DFT results

According to PBEsol on HSE06 geometries, Al on In's site next to Mo on In's site in bixbyite In2O3 (space group Ia-3) (charge +1, spin 1, on the In site with 6 O at a mean 2.18 Å and the In site with 6 O at a mean 2.19 Å, about C1 symmetry, nucleus: In with 6 O at 2.11 to 2.28 Å, 3.37 Å from the atom with the most spin) (remark: not a gapped ground state in this method) has a CQ(¹¹⁵In) of -91.0 MHz and a net unpaired spin inside the atomic Voronoi polyhedron of 0.006 electrons.